Simulation summary

compound; case; method; remark; result
bare hexagonal La2O3(0001); "S atom (in C2H5S; bonded to C, and to 3 La of the surface) of reacted EtSH (split into C2H5S (on La) and H (on O)), coverage 0.83 per nm²"; PBEsol ΔSCF on r2SCAN+rVV10 geometries; "not checked against measurements; other products may be lower; a little less sure, as it converged slowly"; S 2p3/2 BE shift from S bonded to H and C in ethyl mercaptan vapor -3.34 eV
(2×1)-reconstructed Si(100) surface with one Si–OH and one Si–H per dimer, all Si–OH on the same side of the row; "S atom (in Cl2S, which has no bond to the surface; bonded to 2 Cl) of reacted SOCl2 (split into Cl2S (with no bond to the surface) and O (on Si)), coverage 0.85 per nm²"; PBEsol ΔSCF on r2SCAN+rVV10 geometries; "not checked against measurements; the surface is metastable, as it has a lower form; other products may be lower; less sure, as electrons probably drifted into a level that the hole pulls down; a charge-transfer final state, so the main line may lie higher"; shift in sulfur 2p3/2 binding energy from that of sulfur bonded to O and 2 Cl in SOCl2 vapour -5.45 eV
ZrO2(-111) (monoclinic, clean surface); "S atom (in C4H9S; bonded to C, and to Zr of the surface; accepting an H bond from O) of reacted BuSH (split into C4H9S (on Zr) and H (on O)), coverage 0.75 per nm²"; HSE06 ΔSCF on r2SCAN+rVV10 geometries; "not checked against measurements; other products may be lower"; core-level S 2p3/2 binding-energy shift (relative to S bonded to H and C in gaseous BuSH) -2.67 eV
OH-terminated α-cristobalite SiO2(101) bearing 4.9 single Si–OH groups per square nanometer; "S atom (in ClHSSb; bonded to H and Sb; accepting an H bond from O) of the adsorbed product of the step O-SbCl2* + H2S → O-SbCl(SH)* + HCl (earlier: SbCl3 binds at O-H and loses Cl as HCl), coverage 0.61 per nm²"; HSE06 ΔSCF on r2SCAN+rVV10 geometries; "not checked against measurements; the product may have lower forms; less sure, as electrons probably drifted into a level that the hole pulls down"; shift in S 2p3/2 core ionisation energy relative to sulfur attached to 2 H in H2S gas -1.60 eV
bare wurtzite ZnO(10-10); "S atom (in SH; bonded to H, and to 2 Zn of the surface) of reacted H2S (split into SH (on Zn) and H (on O)), coverage 0.75 per nm²"; PBEsol ΔSCF on r2SCAN+rVV10 geometries; "not checked against measurements; other products may be lower"; shift in S 2p3/2 core ionisation energy relative to sulfur attached to 2 H in H2S gas -2.49 eV
pristine In0.5Ga0.5As(110); "S atom (in F3S, which has no bond to the surface; bonded to 3 F) of reacted SF6 (split into F3S (with no bond to the surface), F (on In), F (on As) and F (on Ga)), coverage 0.69 per nm²"; HSE06 ΔSCF on r2SCAN+rVV10 geometries; "not checked against measurements; the alloy is an ordered stand-in; other products may be lower; less sure, as electrons probably drifted into a level that the hole pulls down; a charge-transfer final state, so the main line may lie higher"; shift in S 2p3/2 core ionisation energy relative to sulfur attached to 6 F in SF6 gas -5.26 eV
bare (0001)-oriented titanium surface; "S atom (in C2H5S; bonded to C, and to 4 Ti of the surface) of reacted EtSH (split into C2H5S (on Ti) and H (on Ti)), coverage 0.84 per nm²"; r2SCAN ΔSCF on r2SCAN+rVV10 geometries; "not checked against measurements; other products may be lower"; "core-level S 2p3/2 binding-energy shift (relative to S bonded to H and C in gaseous EtSH, after adding the adsorbate-free surface's work function) -1.92 eV; initial-state part of the S 2p3/2 shift (relative to S bonded to H and C in gaseous EtSH, after adding the adsorbate-free surface's work function) 1.62 eV; final-state (screening) part of the S 2p3/2 shift (relative to S bonded to H and C in gaseous EtSH, after adding the adsorbate-free surface's work function) -3.54 eV"
bare (111)-oriented copper surface; S atom (bonded to 2 C, and to 2 Cu of the surface) of intact adsorbed Et2S, coverage 1.14 per nm²; RPBE ΔSCF on r2SCAN+rVV10 geometries; not checked against measurements; core-level S 2p3/2 binding-energy shift (relative to S bonded to 2 C in gaseous Et2S, after adding the adsorbate-free surface's work function) -0.13 eV